Simulation summary

Compound & Symmetry & System & Functional & Remark & Result \\
\hline
Sr$_{5}$Si$_{7}$ & P2$_{1}$/m, no. 11 & - & r²SCAN+rVV10 & - & ΔE$_{f}$ -0.49 eV atom⁻¹ \\
InGaSnO$_{5}$ & P2/m, no. 10 & - & AMSET (on r²SCAN's bands) & - & photodiode electron mobility μ$_{n}$ 175.2 cm²/(V s); μ$_{h}$ (photodiode) 1.7 cm²/(V s) \\
CaPdIn$_{2}$ & Cmcm, no. 63 & element: In & r²SCAN, harmonic & - & RMS displacement of In along one axis at 298 K (r2SCAN) 0.098 Å \\
Rb$_{4}$BeP$_{2}$ & R-3m, no. 166 & - & r²SCAN+rVV10 & - & total magnetic moment per atom 0.00 μB per atom \\
TiSb$_{2}$ & I4/mcm, no. 140 & - & the Boltzmann equation for a metal (on r²SCAN's electron-phonon coupling, with PBEsol's spin-orbit correction) & - & electron MFP at 300 K (r²SCAN, incl. SOC correction if any) 14.6 nm; phonon-limited electrical resistivity at 300 K (r2SCAN, including any spin-orbit correction) 55.14 micro-ohm cm; ρ(300 K) for 8 nm × 8 nm wire (r2SCAN, SOC-corrected where applicable) 106.5 micro-ohm cm; τ$_{Drude}$ (300 K, r2SCAN, SOC-corrected where applicable) 35.8 fs; electrical resistivity anisotropy ratio (max/min) 1.23; phonon-limited electrical resistivity at 300 K in the lowest-resistivity direction 48.33 micro-ohm cm \\
InAl$_{2}$N$_{3}$ & Cmc2$_{1}$, no. 36 & - & HSEsol, of the electrons alone, at long wavelengths & - & birefringence 0.042; refractive index 2.200 \\
ScSnO & P4/nmm & - & DFT (r2SCAN) & - & K$_{0}$ 88 GPa \\
BeHgSi$_{2}$Sb$_{4}$ & I-4, no. 82 & - & DFT (r2SCAN) & - & V/N 27.3 Å³ per atom \\
SrCaZn$_{3}$ & Cmcm, no. 63 & - & r²SCAN with the coupling to phonons & - & Sommerfeld coefficient γ (r2SCAN, SOC-corrected where applicable) 13.27 mJ/(mol K²) \\
defect chalcopyrite CdAl$_{2}$Te$_{4}$(1 0 1) slab & I-4, no. 82 & - & DFT (r2SCAN) & may be polar & γ$_{surf}$ 0.38 J m⁻² \\
BiAuSe & Pca2$_{1}$, no. 29 & - & AMSET without the carriers' screening of phonons (r²SCAN's bands fitted to HSE06's, with spin-orbit coupling) & - & ratio of POP to total scattering rate for electrons in the pristine crystal at T = 600 K 92 %; thermoelectric power factor (PF) anisotropy ratio, best/worst axis, with electron doping optimised for the best axis (AMSET, T = 600 K) 2.1; peak n-type thermoelectric power factor S²σ at 600 K along the most favorable axis, from AMSET 46.2 μW/(cm K²); electrical conductivity at an electron concentration of 10¹⁹ cm⁻³ and 600 K (AMSET) 294 S/cm; AMSET carrier mobility at an n-type doping level of 10¹⁹ cm⁻³ and T = 600 K 175 cm²/(V s) \\
ScIrSi & Pnma, no. 62 & - & phonons alone in PBEsol, at 300 K, with spin-orbit coupling & - & phonon-limited electrical resistivity at 300 K including spin-orbit coupling 79.53 micro-ohm cm; electron λ$_{mfp}$ (300 K, with SOC) 5.4 nm \\